PBE+D3(BJ) predicts that monoclinic Mg₂ZnCl₆ (space group #12) (-1% biaxial strain parallel to (001)) has an a-axis lattice constant of 6.159 Å, a cell parameter along the b axis of 10.67 Å, a lattice parameter c of 6.231 Å, a calculated density of 2.806 g/cm^3, an average nearest-neighbor distance ⟨dNN⟩ of 2.472 Å and a shortest Cl nearest-neighbour distance of 2.466 Å. DFT (PBEsol) predicts that tetragonal ScNbSn₄ (space group #97) has an a-axis lattice constant of 7.013 Å, a lattice parameter c of 5.591 Å, a calculated density of 7.400 g/cm^3, an average nearest-neighbor distance ⟨dNN⟩ of 2.913 Å, a shortest Sn nearest-neighbour distance of 2.972 Å and a maximum first-shell bond length around tin of 3.709 Å. DFT (PBEsol) predicts that defect chalcopyrite zinc selenogallate (space group #82) (+2% biaxial strain parallel to (001)) has an a-axis lattice constant of 5.615 Å, a lattice parameter c of 10.65 Å, a calculated density of 5.151 g/cm^3, an average nearest-neighbor distance ⟨dNN⟩ of 2.432 Å, a shortest Se nearest-neighbour distance of 2.425 Å and a maximum first-shell bond length around selenium of 2.468 Å. Experimentally, unstrained ZnGa2Se4 (defect chalcopyrite, I-4) has a = 5.496, c = 10.99 Å (298 K, structure assignment uncertain) and a density of 5.21 g/cm³ (structure assignment uncertain). DFT (PBE) gives trigonal Cd₂HgS₂Se (space group #156) an a-axis lattice constant of 4.277 Å, a lattice parameter c of 20.93 Å, a calculated density of 5.694 g/cm^3, an average nearest-neighbor distance ⟨dNN⟩ of 2.606 Å, a shortest Cd nearest-neighbour distance of 2.576 Å and a maximum first-shell bond length around cadmium of 2.691 Å.